Simulation summary

We ran PBEsol on Fe in Im-3m (started as bcc) and found that its bulk modulus K is 227 GPa. In the lab, Fe (Im-3m) shows a bulk modulus of 172 GPa (polycrystal, 298 K).
We ran r²SCAN+D3(BJ) on Mg3Ga2O5Cl2 in I4/mmm (remark: doubtful: it includes the strain energy of another functional's geometry) and found that its formation enthalpy is -2.08 eV atom⁻¹.